| Crystal | Symmetry | System | measured | Theory | Remark | Result |
|---|---|---|---|---|---|---|
| Zr<sub>5</sub>C<sub>2</sub>N<sub>3</sub> | R-3m, no. 166 | biaxially strained by -2.4% in the (0001) plane | - | PBE | - | calculated band gap 0.00 eV |
| SiPb | I-4m2 | - | - | PBE | - | unit-cell parameter a 5.601 angstrom; unit-cell parameter c 3.149 angstrom; volumetric mass density 7.910 g/cm3; mean nearest-neighbour (NN) spacing 2.909 angstrom; d<sub>min</sub>(Pb–any atom) 2.909 angstrom |
| HfTa<sub>2</sub>MoC<sub>4</sub> | Pmm2, no. 25 | - | - | PBEsol | - | density of states N(E) averaged over approximately E<sub>F</sub> ± 0.2 eV 0.348 states/eV per atom |
| TiTaMo4 | P2/m | +1.5% biaxial strain in the (001) plane | - | LDA | - | calculated band gap 0.00 eV |
| wurtzite indium arsenide | P6<sub>3</sub>mc, no. 186 | - | InAs (F-43m): shear modulus 28 GPa, Young's modulus 74 GPa | PET-MAD-S 1.6 (machine-learned potential) | - | VRH shear modulus G 26.85 GPa; isotropic Young's modulus in the Voigt–Reuss–Hill (VRH) scheme 69.51 GPa; elastic stiffness constant C<sub>11</sub> 94.27 GPa; elastic stiffness constant C<sub>12</sub> 41.68 GPa; elastic stiffness constant C<sub>13</sub> 30.84 GPa; elastic stiffness constant C<sub>33</sub> 111.7 GPa |
| Ta<sub>2</sub>O<sub>5</sub> (tantalum pentoxide) | Pmm2, no. 25 | - | Ta2O5 (phase not stated): density 8.02 g/cm³ | PBE | - | unit-cell parameter a 3.866 angstrom; b-axis lattice constant 7.416 angstrom; unit-cell parameter c 6.231 angstrom; volumetric mass density 8.215 g/cm3; mean nearest-neighbour (NN) spacing 1.949 angstrom |
| Ge<sub>3</sub>Si<sub>3</sub>N<sub>8</sub> | R3, no. 146 | lattice fixed to that of Hf<sub>3</sub>Si<sub>3</sub>N<sub>8</sub> | - | PBE | doubtful | mean clamped-ion dielectric constant 7.633; direction-averaged n(0) 2.763 |
| diamond-cubic Ge | Fd-3m | - | - | r²SCAN | - | calculated band gap 0.37 eV |
| rutile tin dioxide | - | P = 4 GPa | - | PBE | doubtful: the gap is so narrow that the bands may be inverted | hole effective mass m<sub>h</sub>* harmonically averaged over directions 1.480 m₀ |
| Pb<sub>2</sub>CuO<sub>2</sub>Br | R-3m, no. 166 | - | - | PBEsol | without LO-TO splitting | ω<sub>max</sub>(Γ) 638 cm⁻¹ |
| Fe2Co7Ni | P3m1 | +3% biaxial strain in the (0001) plane | - | PBE | - | V/N 11.5 Å³/atom |
| α-GeTe | R3m | at 3 GPa | - | LDA | - | lowest optical-branch frequency at the BZ center (negative for an imaginary mode) 73.78 cm⁻¹ |
| SnGeSi8 | R3m | +1.5% biaxial strain in the (0001) plane | - | PBEsol | - | V/N 22.1 Å³/atom |
| Rb<sub>2</sub>MnF<sub>6</sub> (rubidium hexafluoromanganate(IV)) | Fm-3m, no. 225 | biaxially strained by +0.8% in the (111) plane | - | PBEsol | - | maximum local spin moment 2.693 Bohr magnetons; E<sub>strain</sub> -0.089 meV/atom; mean in-plane stress σ<sub>∥</sub> (positive = tensile) 0.248 GPa |
| SnZnSe2 | - | sheet, on the lattice of SnZnS2 | - | PBEsol+D3(BJ) | doubtful | E<sub>vac</sub> − E<sub>CBM</sub> 3.89 eV |
| Ca<sub>2</sub>FeH<sub>6</sub> (calcium iron hydride) | Fm-3m, no. 225 | lattice fixed to that of Ca<sub>2</sub>OsH<sub>6</sub> | - | MACE-MPA-0 (machine-learned potential) | - | VRH shear modulus G 30.97 GPa; isotropic Young's modulus in the Voigt–Reuss–Hill (VRH) scheme 71.93 GPa; elastic stiffness constant C<sub>11</sub> 90.35 GPa; elastic stiffness constant C<sub>12</sub> 7.95 GPa; elastic stiffness constant C<sub>44</sub> 25.54 GPa; VRH Poisson's ratio 0.162 |